{"formula": "InScTe3", "sg": "Cmc21, no. 36", "case": "-3% uniaxial strain along [100]", "xc": "MACE-MPA-0+D3(BJ) (machine-learned potential)", "strain energy Es [meV/atom]": 4.119, "uniaxial stress (tension positive) [GPa]": -1.366}
{"formula": "AlCuNiAg", "sg": "Pmmm, no. 47", "xc": "optPBE-vdW", "E_form [eV atom⁻¹]": -0.1}
{"formula": "La5YAs6", "sg": "C2/m", "xc": "GGA-PBEsol", "average DOS within approximately ±0.4 eV of the Fermi level [states/eV per atom]": 0.170}
{"formula": "thortveitite-type V2Mn2O7", "case": "-1.6% biaxial strain in the (001) plane", "xc": "HSE", "net magnetic moment μ [μB per atom]": 0.9}
{"formula": "AlRhU", "sg": "P-62m, no. 189", "case": "+1.5% uniaxial strain along [0001]", "xc": "TM", "average DOS within approximately ±0.2 eV of the Fermi level [states/eV per atom]": 1.219, "spin polarization near the Fermi level [%]": 42.94, "maximum local spin moment [μB]": 1.929, "expt.": "unstrained AlRhU (ZrNiAl type, P-62m): ordered moment = 0.94 μB (for U, polarized neutron diffraction)"}
{"formula": "TiSiC2", "sg": "R3m", "xc": "SevenNet-0 (machine-learned potential)", "E_form [eV atom⁻¹]": -0.2}
{"formula": "CuMo5", "sg": "C2/m, no. 12", "xc": "SOGGA11", "remark": "doubtful: it includes the strain energy of another functional's geometry", "E_form [eV atom⁻¹]": 0.3}
{"formula": "cadmoselite (CdSe)", "xc": "GGA-PBEsol", "calculated energy band gap [eV]": 0.5, "expt.": "band gap = 1.74 eV (300 K)"}
{"formula": "C38H52N2O2", "sg": "P-1, no. 2", "xc": "HISS", "calculated minimum direct band gap [eV]": 3.138}
{"formula": "hexagonal TaB2", "case": "-1.5% uniaxial strain along [0001], other dimensions held", "xc": "MVS", "calculated energy band gap [eV]": 0.0, "expt.": "unstrained TaB2 (P6/mmm): band gap = 0 eV (metallic, no gap)"}
{"formula": "C3H5P3O8", "sg": "Cmc21, no. 36", "xc": "GW (G₀W₀@r²SCAN)", "calculated energy band gap [eV]": 8.0}
{"formula": "Au2Rh3IrLa4", "sg": "Cm, no. 8", "case": "+0.75% uniaxial strain along [100]", "xc": "SevenNet-0 (machine-learned potential)", "strain energy Es [meV/atom]": 0.191, "uniaxial stress (tension positive) [GPa]": 0.337}
{"formula": "ThSi2-type YSi2", "sg": "I41/amd, no. 141", "xc": "HSEsol", "average DOS within approximately ±0.2 eV of the Fermi level [states/eV per atom]": 0.344}
{"formula": "SrCaMgH6", "sg": "P3m1", "xc": "PET-MAD-S 1.6 (machine-learned potential)", "cell volume per atom [Å^3/atom]": 11}
{"formula": "SnGaMn", "sg": "I4/mmm, no. 139", "case": "spins ferromagnetic", "xc": "optB86b-vdW", "calculated energy band gap [eV]": 0.0}
{"formula": "Sn3As4", "sg": "P-43m", "xc": "GGA-PBEsol", "calculated energy band gap [eV]": 0.5}